First-principles data

We ran r²SCAN on CdHg3S2Te2 (space group R3m, No. 160) and found that its volume is 30.5 Å^3/atom.